r²SCAN+D4 gives Lu$_{2}$HfS$_{5}$ (C2/m, No. 12) a formation energy of a surface S vacancy of 4.62 eV.
r²SCAN+D4 gives HfS2 (P63mc) a formation energy of a surface S vacancy of 4.36 eV.